Simulation summary

single gas-phase pair of neutral N and Pd atoms, lowest-energy state found, with respect to the isolated atoms / scalar-relativistic ωB97M-V (remark: not checked against measurements) / interaction energy (0.45 Å apart): 889.5 eV / interaction energy (0.5 Å apart): 661.5 eV / interaction energy (0.6 Å apart): 363.4 eV / interaction energy (0.7 Å apart): 198.6 eV / interaction energy (0.8 Å apart): 110.7 eV / interaction energy (0.9 Å apart): 63.10 eV
single gas-phase pair of neutral Fe and Nb atoms, lowest-energy state found, with respect to the isolated atoms / scalar-relativistic r²SCAN (remark: not checked against measurements) / interaction energy (0.25 Å apart): 10830.3 eV / interaction energy (0.3 Å apart): 7076.0 eV / interaction energy (0.35 Å apart): 4711.9 eV / interaction energy (0.4 Å apart): 3280.7 eV / interaction energy (0.45 Å apart): 2349.1 eV / interaction energy (0.5 Å apart): 1714.1 eV
single gas-phase pair of neutral Cd and Sn atoms, lowest-energy state found, with respect to the isolated atoms / scalar-relativistic CCSD(T) (remark: not checked against measurements) / interaction energy (2.6 Å apart): -0.390 eV
single gas-phase pair of neutral V and Ta atoms, lowest-energy state found, with respect to the isolated atoms / scalar-relativistic Hartree-Fock (remark: not checked against measurements; lacks spin-orbit coupling, which matters here) / interaction energy (1.6 Å apart): 9.219 eV / interaction energy (1.8 Å apart): 4.681 eV / interaction energy (2 Å apart): 2.657 eV
an isolated pair of neutral Sr and Mo atoms, lowest electronic state found, relative to the separate atoms / scalar-relativistic r²SCAN (remark: not checked against measurements) / interaction energy (0.8 Å apart): 492.5 eV / interaction energy (0.9 Å apart): 311.8 eV / interaction energy (1 Å apart): 198.8 eV / interaction energy (1.1 Å apart): 127.1 eV / interaction energy (1.2 Å apart): 82.31 eV / interaction energy (1.3 Å apart): 53.83 eV
an isolated pair of neutral Xe and Pb atoms, lowest electronic state found, relative to the separate atoms / scalar-relativistic r²SCAN (remark: not checked against measurements) / interaction energy (0.4 Å apart): 9333.5 eV / interaction energy (0.45 Å apart): 6570.2 eV / interaction energy (0.5 Å apart): 4787.3 eV / interaction energy (0.6 Å apart): 2690.5 eV / interaction energy (0.7 Å apart): 1574.2 eV / interaction energy (0.8 Å apart): 969.9 eV
single gas-phase pair of neutral O and Zn atoms, lowest-energy state found, with respect to the isolated atoms / scalar-relativistic r²SCAN (remark: not checked against measurements) / interaction energy (0.4 Å apart): 925.9 eV / interaction energy (0.45 Å apart): 645.5 eV / interaction energy (0.5 Å apart): 459.7 eV / interaction energy (0.6 Å apart): 247.9 eV / interaction energy (0.7 Å apart): 142.6 eV / interaction energy (0.8 Å apart): 84.71 eV
an isolated pair of neutral Br and Sn atoms, lowest electronic state found, relative to the separate atoms / scalar-relativistic Hartree-Fock (remark: not checked against measurements) / interaction energy (0.7 Å apart): 878.2 eV / interaction energy (0.8 Å apart): 538.0 eV / interaction energy (0.9 Å apart): 330.2 eV / interaction energy (1 Å apart): 207.8 eV / interaction energy (1.1 Å apart): 134.8 eV / interaction energy (1.2 Å apart): 89.66 eV